Calculated properties

RbFeTeO₆ (#149) by r2SCAN+U → net moment 0.33 μB per atom
Rb₄PaF₁₀ (#12) by r²SCAN → net moment 0.07 μB per atom
LiAgCoCl6 (C2/c) by r2SCAN+U → net moment 0.00 μB per atom
V₃Ir₂Pt (#74) by r²SCAN → net moment 0.04 μB per atom